Simulation summary

## otherwise clean GaN(10-10) with one Mg atom in the nearest like top site that isn't bonded to the site, reaction H* + H* → H2(g) (recombinative desorption) at two bonded surface atoms (Ga-H and N-H), lateral cell area of 1.32 nm²
HSE06-D3(BJ)//r2SCAN+rVV10 results
remark: not checked against measurements
reaction energy including product desorption: 1.85 eV
ΔE_rxn (adsorbed products, before desorption): 1.68 eV
energy cost of desorbing the gaseous product from the surface: 0.17 eV

## gaseous Ti(NH2)2(NMe2)2, name: diamidobis(dimethylamido)titanium
binary-encounter-Bethe (BEB) theory on G0W0 levels//ωB97X-D3(BJ) results
remark: not checked against measurements
Maxwell-averaged electron ionisation rate coefficient ⟨σv⟩ at Te = 2 eV: 1.2e-15 m³/s
Maxwell-averaged electron ionisation rate coefficient ⟨σv⟩ at Te = 3 eV: 7.8e-15 m³/s
Maxwell-averaged electron ionisation rate coefficient ⟨σv⟩ at Te = 5 eV: 4.4e-14 m³/s
Maxwell-averaged electron ionisation rate coefficient ⟨σv⟩ at Te = 10 eV: 2.1e-13 m³/s

## BN (F-43m), interstitial Mg, neutral, 1e20 defects/cm³
r2SCAN + T-matrix and Boltzmann transport results
remark: this method missed its lab check
reduction in lattice thermal conductivity at 300 K: 70 %
increase in thermal resistivity at 300 K: 2.8 m K/kW

## antiferrodistortive strontium titanium oxide, substitutional rhenium on the titanium site (Re_Ti), overall spin moment 2 μB when the defect charge is +1, 3 μB when it is 0
HISS results
remark: depends on the cell's size; may include a distortion of the host itself; such values missed their lab check
Franck–Condon shift dFC in charge state +1, from the geometry of charge state 0: 1.05 eV
SHR in charge state +1, from the geometry of charge state 0: 18
effective phonon energy ħΩ in charge state +1, along the +1/0 configuration coordinate: 50 meV
Franck–Condon shift dFC in charge state 0, from the geometry of charge state +1: 1.02 eV
SHR in charge state 0, from the geometry of charge state +1: 17
effective phonon energy ħΩ in charge state 0, along the +1/0 configuration coordinate: 50 meV

## gaseous AsHBr2, name: dibromoarsine
binary-encounter-Bethe (BEB) theory on G0W0 levels//ωB97X-D3(BJ) results
remark: not checked against measurements
Maxwell-averaged electron ionisation rate coefficient ⟨σv⟩ at Te = 2 eV: 4.6e-16 m³/s
Maxwell-averaged electron ionisation rate coefficient ⟨σv⟩ at Te = 3 eV: 3.7e-15 m³/s
Maxwell-averaged electron ionisation rate coefficient ⟨σv⟩ at Te = 5 eV: 2.3e-14 m³/s
Maxwell-averaged electron ionisation rate coefficient ⟨σv⟩ at Te = 10 eV: 1.1e-13 m³/s

## o-hafnium dioxide (Pca21), complex of substitutional silicon on the hafnium site and substitutional scandium on the hafnium site (Si_Hf–Sc_Hf), charge -2, spin 1/2, about C1 symmetry, nucleus: Sc with 7 O at 2.13 to 2.35 Å, part of the defect, 3.25 Å from the atom with the most spin
PBEsol on HSE06 geometries results
remark: the electron may be partly the host's own
N↑ − N↓ in the atom's Voronoi cell: 0.011 electrons

## complex of AlH(CH3)2 with atomic oxygen that precedes the gas-phase abstraction yielding AlH(CH2)(CH3) and OH, triplet multiplicity
r2SCAN-D4//ωB97X-D3(BJ) results
remark: not checked against measurements
enthalpy change from the free reactants at 298 K: -196.2 kJ/mol

## MoO2Cl2 adsorbed on Si-terminated tetragonal MoSi2(112) precovered with 6.5 CH3 per nm², 1.24 nm² cell
rev-vdW-DF2 results
remark: the surface itself rearranges; the layer rearranges into a higher form than its reference, and a lower one may exist; it may split as it lands; the layer has a lower arrangement that the search missed; may include a further rebuilding of the surface
max. Mo-O bond length (adsorbate): 2.20 Å